DFT results

We ran r²SCAN+rVV10 on Fm-3m VN(100) deposited on F-43m CdTe(100) and found that its shortest nearest-neighbor distance across the interface is 2.63 Å and its interface dipole potential step ΔV is -0.45 eV.
When the F-43m CdTe(110)/P2_1/m HfSe3(001) heterojunction is calculated with r²SCAN+rVV10 with HSE06 band edges, the valence band lineup (film measured from the substrate) is 0.27 eV and the conduction band lineup (film measured from the substrate) is 0.73 eV.
When a ScNiGa2 contact to β-Ga2O3(001) is calculated with r²SCAN with HSE06 band edges (remark: this method failed its lab check), the n-type Schottky barrier height is -0.08 eV and the p-type Schottky barrier height is 4.27 eV.
We ran r²SCAN with HSE06 band edges on a Ti3AlC2 contact to c-BN(001) (remark: this method failed its lab check) and found that its n-type Schottky barrier height is 2.08 eV and its p-type Schottky barrier height is 3.70 eV.
When P6_3/mmc Zr(0001) deposited on Pm-3m Ca3BiN(110) is calculated with r²SCAN+rVV10 (remark: this method failed a lab check: work of separation), the work of separation is 1.44 J/m².
We ran r²SCAN+rVV10 on the ZrO2(210) (polar orthorhombic hafnia type)/Mo(110) interface and found that its interfacial distance is 1.89 Å.
When Im-3m Cr(110) deposited on I-42d ZnSnP2(110) is calculated with r²SCAN+rVV10, the shortest nearest-neighbor distance across the interface is 2.34 Å and the interface dipole potential step ΔV is 0.77 eV.
When F-43m BN(110) deposited on Pm-3m FeCo(110) is calculated with r²SCAN+rVV10 (remark: an idealized interface; this method failed its lab check), the reciprocal of the relaxed-ion interface capacitance per unit area is -1.6 m²/F and the relaxed-ion interfacial contribution to the equivalent oxide thickness is -0.6 Å.
When Pnma CaZrO3(010) deposited on P6_3mc MoN(10-10) is calculated with r²SCAN+rVV10 (remark: it rests on a soft mode; an idealized interface; this method failed its lab check), the reciprocal of the relaxed-ion interface capacitance per unit area is 1.4 m²/F and the relaxed-ion interfacial contribution to the equivalent oxide thickness is 0.5 Å.
When a Zr3Au contact to O-terminated diamond(001) is calculated with r2SCAN, the γ_int is -4.28 J/m².
We ran r²SCAN with HSE06 band edges on Cu on SiGe(110) and found that its n-type Schottky barrier height is 0.66 eV and its p-type Schottky barrier height is 0.37 eV.
We ran r²SCAN with HSE06 band edges on a Pd contact to InP(110) (remark: this method failed a lab check: a barrier's change between two contacts on one III–V crystal; this method failed a lab check: a barrier's change between two nitrides or other such compounds on Si or Ge) and found that its n-type Schottky barrier height is 0.40 eV and its p-type Schottky barrier height is 0.94 eV. Experimentally, Pd on InP has a Schottky barrier for electrons of 0.41 eV (300 K, n-type; average where reported values spread) and a Schottky barrier for holes of 0.895 eV (p-type, C-V).
When WSi2 on BeTe(001) is calculated with r2SCAN, the γ_int is 2.45 J/m².
When a Co3Ni electrode on a-HfO2 is calculated with r2SCAN (remark: a learned potential made the glass), the vacuum work function of the electrode cleaved from the insulator is 4.350 eV and the unrelaxed interfacial separation energy per unit area is 2.008 J/m².
When the β-Al0.75Ga1.25O3/β-Al0.5In0.5GaO3 interface, pseudomorphic on β-Ga2O3(010) is calculated with a dielectric-dependent hybrid + SOC, the conduction band lineup (second layer measured from the first layer) is -0.878 eV, the calculated Eg(first layer) is 5.781 eV and the calculated Eg(second layer) is 4.691 eV.
When H as an interstitial at the interface of TiSi(010) on Si(110) (1.59×10¹⁴ per cm²) is calculated with r2SCAN (remark: the contact is strongly strained; an idealized interface; this method failed its lab check), the energy of the interstitial configuration in the interior of silicon, measured from the primary interface site is 1.77 eV, the interfacial interstitial energy relative to the main interface site is 0.00 eV and the E_rel of an interstitial in the TiSi interior vs. the main interface site is 0.42 eV.
We ran r²SCAN+rVV10 on F-43m NiMnSb(100) deposited on P2_1/c Ag2SiS3(001) (remark: this method failed a lab check: work of separation) and found that its work of separation is 1.62 J/m².
When a Mg5Ga2 contact to Ge(110) is calculated with r2SCAN, the γ_int is 0.50 J/m².
When the YAl0.5Sc0.5O3/SrGeO3 interface, pseudomorphic on SrTiO3(001) is calculated with a dielectric-dependent hybrid + SOC, the valence band lineup (first layer measured from the second layer) is -0.114 eV, the calculated Eg(first layer) is 6.756 eV and the calculated Eg(second layer) is 2.206 eV.
When a crystalline Zr3AlN4 electrode on a-HfO2, interfacial oxygen 2 nm⁻² is calculated with r²SCAN with HSE06 band edges (remark: a learned potential made the glass; doubtful), the p-type Schottky barrier height is 4.311 eV.
We ran r²SCAN+rVV10 with HSE06 band edges on the Fm-3m SrS(100)/P-3m1 Ba3MgNb2O9(01-11) heterojunction and found that its valence band lineup (film measured from the substrate) is 2.39 eV and its conduction band lineup (film measured from the substrate) is 1.55 eV.
When a Nb3Au contact to AlN(000-1) is calculated with r²SCAN with HSE06 band edges (remark: this method failed its lab check), the n-type Schottky barrier height is 2.03 eV and the p-type Schottky barrier height is 3.58 eV.
We ran r2SCAN on TaSi2 on AlGaN2(10-10) and found that its γ_int is 1.88 J/m².
We ran a dielectric-dependent hybrid + SOC on the SrSnO3/PbHfO3 interface, pseudomorphic on LaInO3(001) (remark: this method failed a lab check: barrier for electrons) and found that its conduction band lineup (second layer measured from the first layer) is 0.769 eV.